Simulation summary

DFT (r2SCAN) predicts that Sc4Co4Ge7 (I4/mmm) has an elastic shear modulus of 87 GPa and a Young's modulus E of 212 GPa.
Meep, on r2SCAN with the gap of HSE06 predicts that Lu5Re2O12 (C2/m) (gap: HSE06, wavelength: 210, period: 109, width: 33, height: 163) has a wire-grid polarization extinction ratio (PER) at 210 nm of 14.7 dB and a WGP transmittance T at λ = 210 nm of 44 %.
hybrid DFT (HSE06) predicts that Sr2SnO4 (P42/ncm) has an enthalpy of formation of -2.4 eV atom⁻¹.
r2SCAN+rVV10 gives half-Heusler LiZnAs (F-43m) a mean atomic volume of 17 A^3/atom.
DFT (r2SCAN) gives SmIn2Bi (P4/mmm) a mean atomic volume of 27 A^3/atom.
Boltzmann equation in r2SCAN+rVV10 predicts that MgGa2SiN4 (Pmn21) (temperature: 300, grain: 20) has a κ_l,avg (300 K, phonon BTE, r2SCAN) of 76.51 W/(m K), a lattice contribution to the thermal conductivity along the least conducting axis at 300 K, calculated by solving the BTE with the r²SCAN functional of 70.86 W/(m K), a ratio of maximum to minimum directional lattice thermal conductivity at 300 K from the Boltzmann transport equation with the r2SCAN functional of 1.14, a mean relative phonon linewidth at 300 K (BTE, r2SCAN) of 0.40 %, a coherence fraction κ_C/(κ_P + κ_C) at 300 K from r2SCAN BTE calculations of 0.23 % and an average κ_lat (r2SCAN+vdW, 300 K, grain size 20 nm) of 8.7 W/(m K).
DFT (r2SCAN) predicts that SrZn5 (P6/mmm) has a ξ_clean (r²SCAN) of 1023 nm, a defect-free London length λ_L with the r2SCAN functional of 40 nm, an electron–phonon coupling constant times mean square phonon energy in r2SCAN of 91 meV² and a logarithmic average phonon frequency ω_log in r2SCAN of 12.0 meV.
DFT (r2SCAN) gives AcCu2Al5 (Immm) an enthalpy of formation of -0.4 eV atom⁻¹.
hybrid DFT (HSE06) gives LiV3O8 (P21/m) a computed bandgap of 3.0 eV.
strained cells' levels (r2SCAN, without spin-orbit coupling) gives Sr4As2O (I4/mmm) a hole deformation potential of 2.7 eV.
HSEsol predicts that chalcopyrite CuGaS2 has a static dielectric constant κ of 9. As measured, CuGaS2 (I-42d) has a static permittivity of 7.6.
DD-r2SCANH with spin-orbit coupling gives Tl3VSe4 (I-43m) a DD-r2SCANH minimum direct gap minus fundamental gap of 0.00 eV.
DFT (r2SCAN) predicts that BaV2O6 (131) (C222) has a γ_surf of 0.6 J/m2.
r2SCAN+rVV10 predicts that CsKTe (001) (P4/nmm) has an ionization energy of 3.2 eV.
DFT (r2SCAN) gives Hf3AlC2 MAX phase (P63/mmc) a mean atomic volume of 15 A^3/atom.
Boltzmann equation in the hybrid HSE06 gives rhombohedral Al4C3 (R-3m) a proportion of lattice thermal conductivity due to interband phonon tunnelling at 300 K (Boltzmann transport, HSE06) of 1.17 %, a ratio of κ_L along the most conductive direction to that along the least conductive at 300 K (Boltzmann transport, HSE06) of 1.02, a κ_L along the lowest-κ direction at 300 K (HSE06, BTE) of 28.88 W/(m K), a mean relative phonon linewidth at 300 K (BTE, HSE06) of 1.19 % and an average lattice thermal conductivity at 300 K (HSE06) of 29.3 W/(m K).
DFT (r2SCAN) predicts that Na2CaBi2Nb4O15 (Cmc21) has a high-frequency dielectric constant ε_∞ (r2SCAN) of 5.15.
DFT (r2SCAN) gives Sc5Se7 (C2/m) an electrical resistivity at 300 K of 102 μΩ cm.
PBE0 predicts that Dy2MgTiO6 (P21/c) has a high-frequency dielectric constant of 4.19, a min ω_opt(Γ) of 82 1/cm and a highest Γ-point phonon frequency including LO–TO splitting of 721 1/cm.
r2SCAN+DMFT at 600 K with J = 1.15 eV and no U on the anions, paramagnetic, from the conductivity under 0.5 eV predicts that K2NiF4-type Sr2FeO4 (j: 1.15, double counting: following, bands: r2scan, kelvin: 600, wavelength: 633) has an effective plasma frequency ω_p from the DMFT optical spectral weight below 0.5 eV of 1.57 eV.
DFT (r2SCAN) gives the (130) surface of Sr2La2O5 (Cmcm) an ionization energy of 3.6 eV.
DFT (r2SCAN) gives TlAs (P63mc) an elastic shear modulus of 21 GPa and a Young's modulus E of 55 GPa.
strained cells' levels (r2SCAN, without spin-orbit coupling) gives CuBeGaSe3 (I-42d) (temperature: 600, bands: hse06, carriers: electrons, doping: 19) a deformation potential Ξ of the conduction band of 6.5 eV.
DFT (r2SCAN) gives B2 CsCl a net spin moment of 0.0 μ_B/atom.